First-principles data

formula & symmetry & method & electronic density of states at the Fermi level N(E$_F$) [per eV per atom] \\
\hline
Li4RhH6 & R-3c & r²SCAN & 0.19 \\
orthorhombic Hf$_2$Cu$_2$Al$_3$ & #63 & r²SCAN & 0.43 \\
Sr3In4Sn2 & C2/m & r²SCAN & 0.21 \\
tetragonal LaAg$_8$Ga$_4$ & #139 & r²SCAN & 0.33 \\
tetragonal Y$_4$Ir$_3$Au & #123 & r²SCAN & 0.50 \\
rhombohedral TiSbS$_2$ & #166 & r²SCAN & 0.49 \\
orthorhombic MgPdGa & #62 & r²SCAN & 0.29 \\
monoclinic CaYSc$_2$S$_4$ & #10 & r²SCAN & 0.47 \\